Simulation summary

nickel gold silicide (Ni$_4$Au$_2$Si$_7$) in No. 12 / DFT-LDA / mean density of states in a window of roughly ±0.4 eV centred on E$_F$: 0.202 states/eV per atom
Sr3Ga3Al2 in P21/m / r2SCAN+SOC / mean density of states in a window of roughly ±0.4 eV centred on E$_F$: 0.334 states/eV per atom
ordered LaP$_{0.2}$Sb$_{0.8}$ in No. 139, neutral Sb vacancy defect (Vac$_{\mathrm{Sb}}$) (site 2 of 2), 30-atom cell / DFT (r2SCAN) / mean density of states in a window of roughly ±0.4 eV centred on E$_F$: 0.286 states/eV per atom
platinum gallium silicide (Pt$_4$GaSi) in No. 123, Cu-for-Ga substitution (Cu$_{\mathrm{Ga}}$), 1 in 4 / HISS / mean density of states in a window of roughly ±0.4 eV centred on E$_F$: 0.193 states/eV per atom
FeRh$_4$AuGa$_2$ intermetallic in No. 123, neutral Rh on the Ga site (Rh$_{\mathrm{Ga}}$) (next to 4 Fe and 8 Rh), 32-atom cell / r2SCAN-L / mean density of states in a window of roughly ±0.4 eV centred on E$_F$: 0.750 states/eV per atom / spin polarisation near the Fermi level: 2.98 % / maximum spin magnetic moment on a single atom: 3.122 Bohr magnetons
Al5BN3As3 in P3m1, Te substituting for As (site 3 of 3), 1 in 12 / DFT-LDA / mean density of states in a window of roughly ±0.4 eV centred on E$_F$: 0.137 states/eV per atom
strontium zinc gallium germanide (Sr$_2$Zn$_4$Ga$_3$Ge) in No. 21, neutral Zn vacancy defect (Vac$_{\mathrm{Zn}}$) (site 2 of 3), 30-atom cell / DFT (PBEsol) / mean density of states in a window of roughly ±0.4 eV centred on E$_F$: 0.395 states/eV per atom
CoNi$_3$Cu$_2$Al$_6$ intermetallic in No. 38, Pb-for-Al substitution (Pb$_{\mathrm{Al}}$) (next to 6 Al, 2 Cu and 6 Ni), 1 in 12 / DFT (PBEsol) / mean density of states in a window of roughly ±0.4 eV centred on E$_F$: 0.376 states/eV per atom
TiCoPtCu in Pmmm, Mn substituting for Cu, 1 in 8 / DFT (PBEsol) / mean density of states in a window of roughly ±0.4 eV centred on E$_F$: 0.485 states/eV per atom / spin polarisation near the Fermi level: -28.10 % / net magnetic moment of the simulation cell (spin only): 2.808 Bohr magnetons / maximum spin magnetic moment on a single atom: 2.091 Bohr magnetons
HfNb2VN4 in P3m1 / DFT (r2SCAN) / mean density of states in a window of roughly ±0.4 eV centred on E$_F$: 0.304 states/eV per atom
Ag$_2$Ga$_3$Al$_6$ intermetallic in No. 166, neutral Ga on the Ag site (Ga$_{\mathrm{Ag}}$), 44-atom cell / optPBE-vdW / mean density of states in a window of roughly ±0.4 eV centred on E$_F$: 0.340 states/eV per atom
TaRu2Rh in P4/mmm, neutral Ru-on-Rh antisite, 32-atom cell / BEEF-vdW / mean density of states in a window of roughly ±0.4 eV centred on E$_F$: 0.988 states/eV per atom
PtAu5Sn6Sb6 in P1, middle pair / DFT (PBEsol) (remark: doubtful) / mean density of states in a window of roughly ±0.4 eV centred on E$_F$: 0.490 states/eV per atom
SrPd2Zn in C2/m, neutral Sr vacancy (20-fold site), 36-atom cell / BEEF-vdW / mean density of states in a window of roughly ±0.4 eV centred on E$_F$: 0.324 states/eV per atom
hafnium niobium molybdenum nitride (Hf$_3$NbMo$_2$N$_6$) in No. 146 / v2-sregTM / mean density of states in a window of roughly ±0.4 eV centred on E$_F$: 0.282 states/eV per atom
NbRuCoAg intermetallic in No. 47 / WC / mean density of states in a window of roughly ±0.4 eV centred on E$_F$: 0.709 states/eV per atom / maximum spin magnetic moment on a single atom: 0.759 Bohr magnetons
lead cadmium tin telluride (Pb$_2$CdSnTe$_4$) in No. 123 / vdW-DF-cx (remark: doubtful) / mean density of states in a window of roughly ±0.4 eV centred on E$_F$: 0.179 states/eV per atom
vanadium telluride (V$_3$Te) in No. 223, I-for-Te substitution (I$_{\mathrm{Te}}$), 1 in 8 / hybrid DFT (HSE06) / mean density of states in a window of roughly ±0.4 eV centred on E$_F$: 0.481 states/eV per atom
titanium vanadium carbide (Ti$_3$VC$_3$) in No. 63 / DFT (r2SCAN) (remark: doubtful: the average over energy may be far from the value at the Fermi level itself, and can even change the other way) / mean density of states in a window of roughly ±0.4 eV centred on E$_F$: 0.427 states/eV per atom
Ru$_5$AuGa$_6$ intermetallic in No. 71, neutral Au on the Ru site (Au$_{\mathrm{Ru}}$) (site 2 of 3), 24-atom cell / HISS / mean density of states in a window of roughly ±0.4 eV centred on E$_F$: 0.160 states/eV per atom
zirconium palladium germanide (Zr$_2$Pd$_9$Ge) in No. 123 / DFT (r2SCAN) / mean density of states in a window of roughly ±0.4 eV centred on E$_F$: 0.211 states/eV per atom
calcium carbide (CaC$_6$) in No. 194, B-for-C substitution (B$_{\mathrm{C}}$), 8.33% B / DFT (PBEsol) / mean density of states in a window of roughly ±0.4 eV centred on E$_F$: 0.205 states/eV per atom
scandium hafnium phosphide (Sc$_2$HfP$_2$) in No. 127, Te-for-P substitution (Te$_{\mathrm{P}}$), 1 in 16 / r2SCAN+D3(BJ) / mean density of states in a window of roughly ±0.4 eV centred on E$_F$: 0.637 states/eV per atom
ZrTi2NiSi4 in Pm, W substituting for Ti (4-fold site), 12.5% W / DFT (r2SCAN) / mean density of states in a window of roughly ±0.4 eV centred on E$_F$: 0.524 states/eV per atom